r²SCAN predicts that Pt3Ge2 (Cmcm) has a formation energy per atom of -0.43 eV/atom.
HSE predicts that chalcopyrite MgGeSb2 has a calculated band-gap energy of 0.93 eV.
r2SCAN+U gives MoO2 (I41/amd) a formation energy per atom of -1.91 eV/atom. As measured, MoO2 (P21/c) has a formation enthalpy of -2.03 eV/atom (298 K).
r²SCAN predicts that Ca8La4Ni3Ti6N18 (C2/m) has an atomic volume of 14.7 Å³ per atom.